Computed values

* orthorhombic WMoIrCu [#25], +2% [010] uniaxial strain: r²SCAN calculated band gap 0.00 eV
* CuAlTe2 [I-42d], +1.6% uniaxial strain along [100]: PBEsol mean electron effective mass 0.10 electron masses